Calculated properties

WC gives Ba3MoN3 (Cmcm) a calculated bandgap energy of 0.00 eV. OFR2 gives Fe6C3N2 (R-3m) (at 6 GPa) a calculated bandgap energy of 0.00 eV. OFR2 predicts that VCu3 (P63/mmc) has a net magnetization of 0.00 Bohr magnetons per atom. DFT-r2SCAN gives Ta5NbS8 (Pm) (at 3 GPa) a N(E) within ~0.4 eV of EF of 0.368 states/eV per atom. DFT-r2SCAN predicts that TaFe7 (Fm-3m) (lattice fixed to that of TaPd7) has a mean nearest-neighbour (NN) spacing of 2.776 Å and an average of the 12 shortest interatomic distances from the Fe site of 2.776 Å. DFT-PBEsol gives Zr5FeZn4 (P4/mmm) a lattice parameter a of 3.253 Å, a lattice parameter c of 16.44 Å, a mass density of 7.386 g/cm³ and a mean nearest-neighbour (NN) spacing of 2.814 Å. r²SCAN+rVV10 predicts that Au2Cu3NiGa2 (Amm2) has a calculated bandgap energy of 0.00 eV. optB86b-vdW gives SnTiSSe3 (Pm) a N(E) within ~0.2 eV of EF of 0.270 states/eV per atom. TM gives Ti6NbAl5 (P2/m) a calculated bandgap energy of 0.00 eV. DFT-PBEsol gives NaSnF2Br (P21/m) (remark: doubtful) an electron effective mass m* of 0.64 m0. MACE-MPA-0 (machine-learned potential) predicts that V2Si (I4/mcm) has an E_f of -0.42 eV/atom. PET-OMat-S (machine-learned potential) predicts that PtNi7Si8 (Cm) has an E_f of -0.49 eV/atom. SOGGA predicts that C6Cl4S4 (P21/c) has a calculated direct band gap of 0.975 eV. DFT-PBEsol gives Fe5WSi4 (P4/mmm) an elastic constant C33 of 474.6 GPa, an elastic constant C44 of 140.0 GPa, a Hill-averaged Poisson ratio of 0.275, an aggregate compressional wave velocity VP of 7.230 km s⁻¹, a polycrystalline transverse sound velocity of 4.026 km s⁻¹ and a Debye temperature ΘD from the average sound velocity of 606.3 K. MACE-MPA-0 (machine-learned potential) gives BaScAl2O6 (R-3) a Hill-averaged shear modulus GH of 30.55 GPa, a VRH-averaged elastic modulus E of 82.23 GPa, an elastic constant C11 of 172.6 GPa, an elastic constant C12 of 60.38 GPa, an elastic constant C13 of 46.44 GPa and an elastic constant C33 of 151.3 GPa. r²SCAN+D3(BJ) predicts that C2H12F6N2Si (bis(methylammonium) hexafluorosilicate) (C2/c) (at 3 GPa) has a volume per atom of 7.5 Å^3/atom. DFT-PBEsol gives FePd3 (Pmmn) (ferromagnetic alignment) a net magnetization of 1.06 Bohr magnetons per atom. In the lab, FePd3 (Cu3Au type, Pm-3m) shows a saturation moment per atom of 1.09 μB (0 K, ordered state). DD-r²SCANH predicts that C6H9N3S2 (P21) (+3% biaxial strain in the (001) plane, other dimensions held) has a calculated direct band gap of 4.328 eV. DFT-PBEsol predicts that Pt5Ni3 (P4/mmm) (NSP calculation) has a volume per atom of 13.3 Å^3/atom. MACE-MPA-0 (machine-learned potential) gives Ba3Bi2O7 (I4/mmm) an incompressibility of 95 GPa. SevenNet-0 (machine-learned potential) predicts that CsBaH3 (Pm-3m) has a volume per atom of 26.6 Å^3/atom. DFT-r2SCAN predicts that Cu4UO5 (I4/m) has a volume per atom of 11.8 Å^3/atom. DFT-r2SCAN predicts that La4ZnPdN4 (Cmmm) has a mass density of 7.251 g/cm³, a mean nearest-neighbour (NN) spacing of 2.180 Å, a lattice parameter a of 5.302 Å, a length of lattice vector b of 12.71 Å, a lattice parameter c of 5.324 Å and an average of the 2 shortest interatomic distances from the Zn site of 1.942 Å. DFT-PBEsol predicts that Y3Co7Cu2 (R-3m) has a N(E) within ~0.4 eV of EF of 1.109 states/eV per atom, a spin polarization around the Fermi energy of -45.78 % and a largest atomic spin magnetic moment of 1.188 μB. DFT-PBEsol gives Ca2Au2Cu3 (C2/m) ([001] axis strained uniaxially by -1.2%) a N(E) within ~0.2 eV of EF of 0.320 states/eV per atom, a strain energy of 0.620 meV per atom and a uniaxial stress (tension positive) of -0.833 GPa. DFT-PBEsol gives Pd3Au2AgPb2 (Amm2) a N(E) within ~0.2 eV of EF of 0.504 states/eV per atom. r²SCAN+D3(BJ) predicts that C14H22Cl2Cu2N4O2 (P-1) (at 2 GPa) (remark: without LO-TO splitting) has a top zone-centre optical mode of 3279 cm-1. DFT-r2SCAN gives Ba2Mg2Sb3 (C2/m) ([001] axis strained uniaxially by +1%) (remark: doubtful) an electron effective mass m* of 0.47 m0. DFT-PBEsol gives Ti2MnFe (Pm-3m) a volume per atom of 12.5 Å^3/atom. GFN1-xTB (tight binding) gives Cu7Ag (P-6m2) (+1.5% biaxial strain in the (10-10) plane) a volume per atom of 14.8 Å^3/atom. DFT-r2SCAN predicts that Al4N2PAs (R3m) (+3.6% biaxial strain parallel to (11-20)) has a lattice parameter a of 3.563 Å, a lattice parameter c of 36.48 Å, a mass density of 3.097 g/cm³, a mean nearest-neighbour (NN) spacing of 2.054 Å, a shortest N nearest-neighbour distance of 1.918 Å and a longest N–neighbour distance in the first coordination sphere of 2.230 Å. r²SCAN+D3(BJ) predicts that C20H10N2 (P-1) (at 6 GPa) (remark: doubtful) has a hole effective mass mh* harmonically averaged over directions of 2.033 m0.